Compound	Space group	System	Method	Remark	Result
In2Al4N3As3	P3m1	on the lattice of Ga2Al4N3As3	r2SCAN	-	D(E) averaged from about 0.4 eV below to about 0.4 eV above EF 0.069 states/eV per atom
CuAl2-type Ta2Ni	I4/mcm	-	LDA	doubtful: it includes the strain energy of another functional's geometry	formation energy -0.23 eV atom⁻¹
KZnAs	P-6m2	-	HSE06	-	cell parameter a 4.226 angstrom; c-axis lattice parameter 5.228 angstrom; mass density 3.683 g/cm^3; ⟨dNN⟩ 2.819 angstrom
triclinic TaNbAgCl12	P1	-	LDA	-	atomic volume 22.4 A^3/atom